formula & symmetry & method & direction-averaged hole mass m_h (harmonic mean) [m0] \\
\hline
orthorhombic LaKC2O6 & #31 & PBE+D3(BJ) & 2.179 \\